Computed values

r2SCAN on r2SCAN+rVV10 geometries run on a-MgSiO₃, one H2O molecule, at one cell's bottleneck, in a ring of 2 Mg, 5 Si and 7 O atoms, centred 1.75 Å from the nearest atom of the undisturbed glass, closest contact H to O 1.85 Å (remark: not checked against measurements; a learned potential made the glass; for the intact gas, which may also react with the glass; one of the path's saddles is unconfirmed, so the barrier may be too low; a lower path may be missing) finished: ETS − E_gas for permeation (TS: highest point of the easiest path through the glass, gas: free-gas reference state) = 1.44 eV, migration barrier from the lowest-energy site to the highest saddle point on the most favorable path through the glass = 2.12 eV
harmonic transition-state theory on rev-vdW-DF2 run on reaction Mo(PhMe)2* → Mo(PhMe)* + PhMe* on Mo(110) (remark: this method missed its lab check on barriers; an adsorbate's ring lies on the surface, and has nearly left its metal; the path may rise further; only an estimate, as no saddle converged) finished: common logarithm of the rate constant of the back reaction in s⁻¹ per site, at 300 °C and unit coverages = -26.7